DFT results

Within PBE, the (110) surface of Mg3Zn2O5 in I4/mmm (6.4 Å film) is found to have a calculated direct gap Eg,dir of 2.519 eV. Within revPBE, TiSiGe in No. 13 (remark: doubtful: it includes the strain energy of another functional's geometry) is found to have an enthalpy of formation of -0.4 eV atom⁻¹.